Compound, System, Functional, Remark, Result
clean Si(001)-2×1, "band of the rock of CH3 bonded to Si (mixed with the wag of SiH2 bonded to C and Si; 2 modes per cell) at the reacting site after the step SiH3CH3(g) → SiH2CH3* + H* (at the two atoms of one dimer (bare Si and bare Si)), 2.4 nm² cell", r2SCAN+rVV10, "not checked against measurements; this method's intensities are noisy on Si and Ge, and weak ones by twofold or more; the product may have lower forms", "infrared intensity I_⊥ (per cell, field perpendicular to the surface plane) 110 km/mol"
β-phase Si₃N₄ (0001) surface with areal densities of 6.0 NH₂/nm² and 6.0 NH/nm², "band of the antisymmetric N-H stretch of hydrogen-bonded NH2 bonded to Si (one mode per cell) at the reacting site after the step N-H* + Hf(NEtMe)4 → N-Hf(NEtMe)3* + HNEtMe, supercell cross-section 1.5 nm²", r2SCAN+rVV10, not checked against measurements; the product may have lower forms, "infrared intensity I_⊥ (per cell, field perpendicular to the surface plane) 18 km/mol"
α-cristobalite SiO2(101) with 4.9 single silanols per nm², "band of the Si-O stretch of O bonded to Hf and Si (mixed with the Hf-O stretch of O bonded to Hf and Si; one mode per cell) at the reacting site after the step O-H* + HfCl4 → O-HfCl3* + HCl, 1.6 nm² cell", GGA-PBEsol, "not checked against measurements; the product may have lower forms; rough, from few k-points", "integrated IR absorption intensity per cell, summed over both in-plane polarisations 270 km/mol"
otherwise H-saturated Ge(110) surface, "band of the symmetric Ge-H stretch of GeH3 bonded to Ge (one mode per cell) at the reacting site before the step GeH3* → GeH* + H2(g) (at two bonded surface atoms (Ge-GeH3 and Ge-H)), supercell cross-section 1.4 nm²", rev-vdW-DF2, not checked against measurements, "infrared intensity I_⊥ (per cell, field perpendicular to the surface plane) 44 km/mol"